YGeTe4 [P4/nmm] was studied in r2SCAN meta-GGA, where its majority-minus-minority spin polarisation of the current equals 0.00 %, its lowest Drude plasma frequency in any crystal direction equals 0.38 eV, its ωp (maximum over directions) equals 5.84 eV, its ρλ product equals 29.5 10⁻¹⁶ Ω m², its best-axis ρλ product equals 19.8 10⁻¹⁶ Ω m² and its RMS Fermi velocity vF,rms equals 12.14 10⁵ m/s.